First-principles data

clean α-Al2O3(0001) surface, C atom (bonded to H and 3 F) of intact adsorbed CHF3, coverage 0.73 per nm² by r2SCAN on r2SCAN+rVV10 geometries (remark: less sure, as electrons probably drifted into a level that the hole pulls down) => Bader charge of C with the core hole (hole charge included) 0.83 e, Bader electrons gained by the adsorbate upon core-hole creation (overestimates the charge transfer) 0.25
amorphous HfO2 surface at a coverage of 6.7 F atoms per nm², C atom (in C2H3O2; bonded to 3 H and C) of reacted acetic acid (split into C2H3O2 (on Hf) and H (on O)), coverage 0.84 per nm² by r2SCAN on r2SCAN+rVV10 geometries (remark: one small patch, and a learned potential made the glass; the surface is metastable, as it has a lower form; other products may be lower) => net Bader charge of the carbon atom in the ground state 0.02 e, Bader charge of C with the core hole (hole charge included) -1.11 e, Bader electrons gained by the adsorbate upon core-hole creation (overestimates the charge transfer) 0.13
bare (111)-oriented copper surface, C atom (bonded to 3 H and In; one of 3 alike) of intact adsorbed InMe3, coverage 1.14 per nm² by r2SCAN on r2SCAN+rVV10 geometries (remark: at best metastable, as a reacted form is lower) => net Bader charge of the carbon atom in the ground state -0.43 e, Bader charge of C with the core hole (hole charge included) -1.22 e, Bader electrons gained by the adsorbate upon core-hole creation (overestimates the charge transfer) 0.47
bare RuAl(110), C atom (in CH3In; bonded to 3 H and In) of reacted InMe3 (split into CH3In (on Al and Ru) and 2 × CH3 (on Al and Ru)), coverage 1.00 per nm² by r2SCAN on r2SCAN+rVV10 geometries (remark: other products may be lower) => net Bader charge of the carbon atom in the ground state -0.39 e